{"formula": "WRu2O6", "sg": "#33", "xc": "r2SCAN+U", "volume [Å³/atom]": 10.5}
{"formula": "tetragonal V2O5P", "xc": "r2SCAN+U", "density [g/cm³]": 3.92, "energy above competing phases [meV/atom]": -32, "states at Fermi level [per eV per atom]": 0.06}
{"formula": "Ga2Zn2Ba", "sg": "#139", "case": "spin-orbit: if heavy", "xc": "r2SCAN meta-GGA", "logarithmic mean energy of the phonons that couple in r2SCAN, with any correction for spin-orbit coupling [meV]": 9.5, "London penetration depth without defects in r2SCAN, with any correction for spin-orbit coupling [nm]": 46, "coherence length without defects in r2SCAN, with any correction for spin-orbit coupling [nm]": 423, "spread of the superconducting gap over the Fermi surface in r2SCAN, with any correction for spin-orbit coupling [%]": 27, "product of λ and the phonons' mean square energy in r2SCAN, with any correction for spin-orbit coupling [meV²]": 96}
{"formula": "KHf2Ni2Bi2Sb", "sg": "P3m1", "xc": "r2SCAN meta-GGA", "density [g/cm³]": 8.81, "cohesive energy [eV/atom]": 4.27}